[r2SCAN] Np₃CdRb₄O₁₂ (space group Im3̄m, #229), 237Np Mössbauer effect: Np Mössbauer isomer shift with respect to NpAl₂ = -59 mm/s
[r2SCAN+rVV10] Pu₃NpCs₄Se₈ (space group R3̄m, #166), 237Np Mössbauer effect: Np Mössbauer isomer shift with respect to NpAl₂ = 22 mm/s
[r2SCAN+rVV10] NpAsTe (space group P2₁/m, #11), 237Np Mössbauer effect: Np Mössbauer isomer shift with respect to NpAl₂ = 19 mm/s
[r2SCAN+rVV10] neptunium monotelluride (NpTe) (space group Fm3̄m, #225), 237Np Mössbauer effect: Np Mössbauer isomer shift with respect to NpAl₂ = 31 mm/s